{"formula": "Ba2In3Ga4Sn", "sg": "C222", "case": "Zn substituting for Ga (site 2 of 3), 1 in 12", "xc": "N12", "density of states within about 0.4 eV of the Fermi energy [states/eV per atom]": 0.340}
{"formula": "ZrTi4Co", "sg": "P4/mmm", "case": "W(Zr) center, 1 of 4 replaced", "xc": "hybrid DFT (HSE06)", "density of states within about 0.4 eV of the Fermi energy [states/eV per atom]": 0.779, "spin polarisation near the Fermi level [%]": 5.00, "total magnetic moment per cell [μB]": 2.185, "largest local magnetic moment (spin contribution) [μB]": 1.635}
{"formula": "TaRu2Rh", "sg": "P4/mmm", "case": "Ru(Rh)^{0} center, supercell of 32 atoms", "xc": "DFT-PBEsol", "density of states within about 0.4 eV of the Fermi energy [states/eV per atom]": 0.958}
{"formula": "Hf2PdGe2", "sg": "P4/mbm", "case": "Al(Ge) center, 1 of 12 replaced", "xc": "WC", "density of states within about 0.4 eV of the Fermi energy [states/eV per atom]": 0.412}